Calculated properties

Compound & Symmetry & Case & lab value & Functional & Result \\
\hline
dolomite CaMgC$_2$O$_6$ & R-3 & -2.4% equibiaxial strain in (0001) & unstrained CaMgC2O6 (dolomite, R-3): static permittivity 6.8 (at GHz frequency) & GGA-PBEsol & static ε$_r$ 7.8 \\
ScCoO3 & P63/mmc & at 3 GPa & - & GGA-PBEsol & density of states within about 0.2 eV of the Fermi energy 0.500 states/eV per atom; spin polarization near E$_F$ -78.06 %; highest spin magnetic moment among all atomic sites 1.312 μB; ΔH relative to P4mm -309.0 meV per atom \\